Task: estimate the r2SCAN result for CsCl-type LiPd in Pm-3m.
Answer: interband ε2 (0.5 eV) 0.03, interband ε2 (0.75 eV) 0.01, interband ε2 (1 eV) 0.14, interband ε2 (1.25 eV) 5.7, interband ε2 (1.5 eV) 12 and interband ε2 (2 eV) 14

Q: What does r2SCAN give for In4 Pd1 Pt1 Sr2 in Amm2, orthorhombic?
A: The interband ε2 (0.5 eV) is 44, the interband ε2 (0.75 eV) is 32, the interband ε2 (1 eV) is 30, the interband ε2 (1.25 eV) is 28, the interband ε2 (1.5 eV) is 18 and the interband ε2 (2 eV) is 15.